LaOI/SbI3 bilayer; HSE06 with r2SCAN's spin-orbit shift; theoretical band gap of SbI3: 2.42 eV; theoretical band gap of LaOI: 4.50 eV
orthorhombic BaSiN2(010) with a cubic Nb(110) overlayer; r2SCAN+rVV10; shortest interatomic distance across the interface: 3.80 Å; dipole potential step across the interface: 2.79 eV
cubic Mg2Sn(111) with a trigonal MgCl2(0001) overlayer; r2SCAN+rVV10; interfacial work of separation: 0.174 J m-2; shortest interatomic distance across the interface: 3.24 Å; dipole potential step across the interface: -0.446 eV
tetragonal TiAl3(112)/HfO2(110) (Pca21) interface, coincidence cell 2; r2SCAN+rVV10 with HSE06 band edges (remark: this method failed a lab check: a barrier's change between two metals on one substrate); Schottky barrier height for electrons: 1.68 eV; Schottky barrier height for holes: 4.36 eV
I41/amd TiO2(112) on I-4 Cu2ZnSnS4(001), fit 3; r2SCAN+rVV10 with HSE06 band edges; valence-band offset (TiO2 minus Cu2ZnSnS4): -2.69 eV; conduction-band offset (TiO2 minus Cu2ZnSnS4): -0.431 eV [lab value: the interface of TiO2 with Cu2ZnSnS4: valence band offset 2.1 eV (Cu2ZnSnS4's edge is the higher, film, UPS and XPS)]
F-43m DyNiSb(100) on Amm2 BaTiO3(100); r2SCAN+rVV10 with HSE06 band edges (remark: 4f levels left out); valence-band offset (DyNiSb minus BaTiO3): 3.40 eV; conduction-band offset (DyNiSb minus BaTiO3): 0.321 eV
amorphous Si0.8Sc0.2O1.9 on 4H-SiC; r2SCAN (remark: a learned potential made the glass); ρ (insulator): 2.40 g/cm3; ion-clamped dielectric constant of the insulator: 2.38
orthorhombic Sr3GeO(100) with a cubic ZrIr3(110) overlayer; r2SCAN+rVV10; shortest interatomic distance across the interface: 2.42 Å; dipole potential step across the interface: 2.91 eV